Br4 I3 Nb3 Se1 (P3m1) / rev-vdW-DF2 / magnetic moment per atom 0.00 μ_B/atom